First-principles data

compound; symmetry; system; method; remark; result
H_i in low-density a-InGaZnO4 (ρ = 5.53 g/cm³); -; -; r2SCAN meta-GGA; "a learned potential made the glass; not checked against measurements; the RPA puts such levels lower in energy; some of its traps are shallow in r2SCAN, and may ionise in a larger cell"; standard deviation over samples of the transition level (+1/-1, between each charge's most stable site) 0.13 eV
(0001)-oriented wurtzite Al0.67Sc0.33N between shorted (111)-oriented aluminum electrodes; -; 8 cation planes thick, ordered alloy with zigzag chains of the rarer cation, fcc Al strained to fit the film, abrupt single-domain model, with 2/3 N added for each outermost cation at its top interface, polarized toward the top interface; r2SCAN+rVV10; "not checked against measurements; an electrode reconstructed; an electrode reconstructed in the reference capacitor"; shift of the top interface's electron barrier from the stoichiometric interface's -0.16 eV
formation of 2 OH* from H2O* and O* on the Rh(211) facet; -; -; rev-vdW-DF2; "this method missed its lab check; the barrier may be too low, as DFT didn't follow the whole path; a lower minimum lies just before the saddle"; activation barrier from the separately adsorbed reactants 0.07 eV
gaseous SiBr4; -; name: silicon tetrabromide; ωB97M-V//ωB97X-D3(BJ); -; "Br 4p share of the orbital emptied by vertical ionization 100 %; root-mean-square radius of the orbital emptied by vertical ionization 2.4 Å"
wurtzite Al0.83Sc0.17N containing 8.33 at.% gadolinium relative to total cations; -; stress-free, one quasi-random Al36Sc8Gd4N48 cell; HSE06 hybrid DFT; the same calculation in r2SCAN+rVV10 missed its lab check; electromechanical coupling kt² 14.1 %
isolated neutral Si–Ga diatomic system; -; lowest electronic state found, head-on collision, by centre-of-mass energy; scalar-relativistic MP2; "not checked against measurements; less sure, as one determinant describes the pair poorly"; distance of closest approach (at 300 eV) 0.690 Å
coherent Co/TiN(100) film-substrate system, with Co strained to the bare substrate; -; 1 monolayer; r2SCAN+rVV10; -; "work function 4.62 eV; shortest distance from the first layer to substrate N 1.97 Å; Bader charge per atom of the first layer 0.00 e; magnitude of the top layer's Hirshfeld spin moment per atom 2.02 μB; top layer's d-band centre relative to the Fermi level -1.33 eV"
clean Ru(0001) surface; -; "reaction Hf(MeCp)2Me(OMe) → C14H19HfO* + H* (by C-H scission; Hf(MeCp)2Me(OMe) = methoxo(methyl)bis(methylcyclopentadienyl)hafnium) at a full inhibitor layer of bis(dimethylamino)dimethylsilane (bound by SiMe2(NMe2)2 → SiC6H17N2* + ½ H2; 1.9 per nm²), less one molecule per cell,, 1.57 nm² cell"; r2SCAN+rVV10; -; "reacting C-H distance at the transition state 1.50 Å; reacting H-Ru distance at the transition state 1.66 Å; reacting C-Ru distance at the transition state 2.08 Å"
cleavage of the Ge–H bond in the SiGe cluster model Ge(GeH3)2(SiH3)–H by HF in aqueous solution; -; 3 further explicit waters, etchant at 1 mol/L, direct path with no adduct; ωB97M-V/SMD//B3LYP-D4; "this method missed its lab check; the change with temperature is unreliable; ωB97M-V's barriers for Ge and SiGe are far above those from measured etch rates"; "Gibbs energy barrier at 80 °C (largest rise from the reactants or any minimum reached first) 156.1 kJ/mol; log10 of the Eyring rate per bond in s⁻¹ (80 °C, 1 mol/L of etchant) -10.2"
acetylacetone (enol) adsorbed on Si(100)-(2×1), with one OH and one H on each dimer, and every OH on the same side of the row; -; coverage 0.85 per nm², intact; ωB97M-V//r2SCAN+rVV10; "not checked against measurements; at best metastable, as a reacted form is lower in r2SCAN+rVV10"; adsorption energy (negative if bound) -0.72 eV
RuH2⁻ formation by electron attachment to gas-phase RuH3 with loss of a neutral hydrogen atom; -; -; ωB97M-V//ωB97X-D3(BJ); not checked against measurements; thermochemical threshold energy at 0 K 1.45 eV
WOCl4 on clean NiAl(110); -; coverage 1.08 per nm², intact; vdW-DF2; partly dissociated, with a bond stretched by over 18%; shortest bond from adsorbate W to surface Ni 2.65 Å
amorphous oxide with a metal composition of In:Ga:Zn = 2:2:1; -; Ga atom (bonded to 5 O at 1.88 to 2.10 Å), defect-free, quenched sample 2; LAK on r2SCAN geometries; "such values missed their lab check; a learned potential made the glass"; quadrupole coupling C_Q of ⁷¹Ga 13.9 MHz
TiN(001)–amorphous SiO2–TiN(001) junction with O added at an areal density of 1.7 nm⁻²; -; "O atom (bonded to 2 Si at 1.64 to 1.68 Å and 1 Ti at 2.49 Å; 2.4 Å into the amorphous SiO2 from the electrode's outer plane) in a stack"; PBEsol ΔSCF on r2SCAN geometries; "atoms' shifts narrowly missed their lab check; one small model of the interface; the oxide's binding energies are probably too high"; core-level O 1s binding energy (from the Fermi level, calibrated to one measured line) 533.29 eV
an isolated pair of neutral Sn and I atoms; -; lowest electronic state found, classical scattering by the repulsive part of the potential, I striking Sn at rest, by laboratory energy; scalar-relativistic r2SCAN; not checked against measurements; "nuclear stopping cross section (at 207 eV) 602 eV Å²; nuclear stopping cross section (at 621 eV) 1160 eV Å²; nuclear stopping cross section (at 2069 eV) 2190 eV Å²; nuclear stopping cross section (at 6207 eV) 3510 eV Å²"
amorphous In-Ga-Zn oxide (In:Ga:Zn = 1:1:4); -; "In atom (neighbours O at 2.08, 2.10, 2.14, 2.18 and 2.41 Å; nearest metal Zn at 3.23 Å; 2.12 Å from the defect) at an O vacancy (charge +2; the missing O was bonded to 1 In, 1 Ga and 1 Zn; nearest metals Ga at 1.9 Å, In at 2.1 Å, Zn at 2.3 Å, Zn at 3.2 Å and Zn at 3.3 Å)"; r2SCAN meta-GGA; "not checked against measurements; a learned potential made the glass; includes a lasting rearrangement of the glass; without the cell's charged background, about 0.2 eV higher per unit of positive charge; with the core hole its sign may differ"; "initial-state In 1s binding-energy shift (relative to its element's mean in the defect-free film) 0.53 eV; initial-state In 1s binding-energy shift (relative to the same atom without the defect) 0.51 eV"
the gas-phase dissociative ionization e⁻ + Ti(OiPr) → Ti⁺ + OiPr + 2 e⁻; -; -; B2GP-PLYP-D3(BJ)//ωB97X-D3(BJ); "not checked against measurements; a ground state's spin is unsure"; thermochemical threshold energy at 0 K 10.76 eV
amorphous Ga2O3; -; "Ga atom (neighbours O at 1.87, 2.00, 2.05 and 2.06 Å; H at 1.52 Å; nearest metal Ga at 3.03 Å; 1.52 Å from the defect) at an O vacancy holding one H (charge -1; as H on metal; the missing O was bonded to 3 Ga; nearest metals Ga at 1.1 Å, Ga at 1.6 Å, Ga at 2.5 Å, Ga at 3.1 Å and Ga at 3.4 Å)"; LAK on r2SCAN geometries; "such values missed their lab check; a learned potential made the glass; metals trap two of the electrons, and in HSE06 such forms are almost never as stable as charge +1"; "quadrupole coupling C_Q of ⁷¹Ga -39.7 MHz; field-gradient asymmetry η 0.31"
diamond (carbon); -; W at an interstitial site, neutral; HSE06 hybrid DFT; from a small supercell, whose images affect the defect strongly; "on-site force constant of W (softest direction) 67.5 eV/Å²; on-site force constant of W (intermediate direction) 77.6 eV/Å²; on-site force constant of W (stiffest direction) 88.8 eV/Å²"
clean Cu(111) surface; -; "reaction [C8H17S]* + Ru(EtCp)2 → EtCp* + [C8H17S]Ru(EtCp) (Ru(EtCp)2 = bis(ethylcyclopentadienyl)ruthenium) at a full inhibitor layer of 1-octanethiol (bound by OctSH → C8H17S* + ½ H2; 6.1 per nm²), less one molecule per cell,, 1.48 nm² cell, gas at 10 Pa"; transition-state theory on rev-vdW-DF2//r2SCAN+rVV10; "not checked against measurements; a higher saddle may lie on the way; an inhibitor lifts off the surface, over an unknown barrier; from a constrained structure, not a true saddle; includes a rearrangement of the surface; the top may be a constrained point on the way into the layer; with estimated vibrations"; "Arrhenius activation energy of the reaction from the adsorbed state (250 °C) 2.71 eV; log10 of the rate constant of the reaction from the adsorbed state in s⁻¹ (250 °C) -12.3; log10 of the reaction probability per collision (250 °C) -31.6"
gaseous Ti(NEtMe)3⁻; -; triplet, anion of: tris(ethylmethylamido)titanium; ωB97M-V//ωB97X-D3(BJ); the singlet is spin-contaminated, so the true gap is probably about twice this; electronic energy of the singlet relative to the triplet 0.20 eV
amorphous indium zinc oxide with an atomic In:Zn ratio of 1:1; -; Zn atom (bonded to 4 O at 1.94 to 2.02 Å), defect-free, quenched sample 4; r2SCAN meta-GGA; "such values missed their lab check; a learned potential made the glass"; "quadrupole coupling C_Q of ⁶⁷Zn -14.4 MHz; field-gradient asymmetry η 0.63"
SiH3Cl* → SiH2Cl* + H* on the Si-terminated NiSi2(111) surface; -; -; rev-vdW-DF2; this method missed its lab check; "activation barrier from the adsorbed reactant 0.52 eV; energy of the transition state relative to the gas-phase reactant 0.23 eV"
low quartz (silicon(IV) oxide); -; pair made of a B atom occupying a Si lattice site and a Ge atom occupying a Si lattice site, charge +1, spin 1, about C1 symmetry, nucleus: B with 4 O at 1.41 to 1.46 Å, part of the defect, 1.46 Å from the atom with the most spin; HSE06 hybrid DFT; HSE06, which gave the structure, may spread the hole too far; "quadrupole coupling eQVzz/h of ¹¹B -0.68 MHz; field-gradient asymmetry η 0.34; net spin on the atom (in its Voronoi cell) -0.035 electrons; net s spin on the atom (in its PAW sphere) -0.009 electrons; net p spin on the atom (in its PAW sphere) -0.028 electrons"
amorphous In-Ga-Zn oxide (In:Ga:Zn = 3:2:1); -; metal atom (of those within 4 Å) whose 1s level changes most at interstitial H (charge +1); LAK ΔSCF on r2SCAN geometries; "not checked against measurements; a learned potential made the glass; without the cell's charged background, about 0.2 eV higher per unit of positive charge"; "core-level Ga 2p binding-energy shift (relative to its element's mean in the defect-free film, mean over 4 sites where that is Ga) 0.13 eV; core-level Ga 2p binding-energy shift (relative to its element's mean in the defect-free film, lowest of 4 sites where that is Ga) -0.38 eV; core-level Ga 2p binding-energy shift (relative to its element's mean in the defect-free film, highest of 4 sites where that is Ga) 0.37 eV"
monoclinic hafnium(IV) oxide; P21/c, No. 14; Ta at an interstitial site, with the pure elements as reservoirs; HSE06 hybrid DFT; "a lower state may be missing; a hybrid suits this metal reservoir poorly; not checked against measurements"; "formation energy with Fermi level in mid gap 3.06 eV; most stable charge with Fermi level in mid gap 4 e; formation energy with Fermi level at valence band top (charge +4) -8.31 eV; formation energy with Fermi level at valence band top (charge +3) -5.26 eV; formation energy with Fermi level at valence band top (charge +2) -1.91 eV; formation energy with Fermi level at valence band top (charge +1) 2.20 eV"
solid MgCl2; R-3m; etch reaction MgCl2(s) + NH3(g) → MgCl(NH2)(g) + HCl(g); ωB97M-V//r2SCAN+rVV10; only r2SCAN+rVV10 has a lab check's verdict; overall reaction energy per atom removed 4.17 eV
reaction W(N(CH3)2)* → W(CH3NCH2)* + H* on W(110); -; -; r2SCAN+rVV10//rev-vdW-DF2; the same calculation in rev-vdW-DF2 missed its lab check; activation barrier from the adsorbed reactant 0.69 eV
gas-phase ion-pair process e⁻ + IrO2(OH) → IrO2⁺ + OH⁻ + e⁻; -; -; ωB97M-V//ωB97X-D3(BJ); not checked against measurements; thermochemical threshold energy at 0 K 12.37 eV
AlN(10-10) fully covered with Al–NH2 and N–H groups (one adsorbate per top-layer Al or N); -; band of the N-H stretch of weakly hydrogen-bonded NH bonded to Al and Si (one mode per cell) at the reacting site after the step N-H* + SiMe3(NMe2) → N-SiMe3* + HNMe2, 0.9 nm² cell; r2SCAN+rVV10; the product may have lower forms; "mean length of the stretching bonds 1.022 Å; Cartesian force constant between the bond's two atoms (along the bond) 38.3 eV/Å²; hydrogen-bond length from H to N 2.33 Å"
amorphous oxide with a metal composition of In:Ga:Zn = 10:1:1; -; "O atom (bonded to 2 In and 1 Ga; 3.79 Å from the defect) at interstitial H (charge -1; as a hydroxyl; nearest metals Zn at 2.3 Å, Ga at 2.4 Å, In at 2.6 Å, In at 2.6 Å and In at 2.9 Å)"; LAK on r2SCAN geometries; "such values missed their lab check; a learned potential made the glass; it may ionize in a larger cell; metals trap two of the electrons, and in HSE06 such forms are almost never as stable as charge +1; includes a lasting rearrangement of the glass"; quadrupole coupling C_Q of ¹⁷O 5.54 MHz
5-layer stack of WSe2 in AbA CaC BcB CaC AbA stacking; -; sites lettered from the bottom, anions in capitals; optB86b-vdW; not checked against measurements; "spacing between the facing atomic planes of layers 1 and 2 (from the bottom) 3.197 Å; spacing between the facing atomic planes of layers 2 and 3 (from the bottom) 3.198 Å; spacing between the facing atomic planes of layers 3 and 4 (from the bottom) 3.198 Å; spacing between the facing atomic planes of layers 4 and 5 (from the bottom) 3.197 Å"